Computed values

Q: What does PBEsol on rescaled r2SCAN geometries give for iodine interstitial migration in TiSi (titanium monosilicide) in Pnma (host Si pushed off its site and replaced by I in the relaxed initial state) (remark: not checked against measurements; the lowest interstitial has a host atom off its site, which may take a high barrier to reach; in the undisturbed crystal it would dissolve less, bind to vacancies much more strongly and perhaps move faster; the small cell strains the interstitial, raising its energy; the small cell strains the saddle, raising its energy)?
A: The migration barrier for 3D diffusion without ZPE correction is 2.55 eV and the migration energy Em for three-dimensional diffusion including r2SCAN ZPE is 2.55 eV.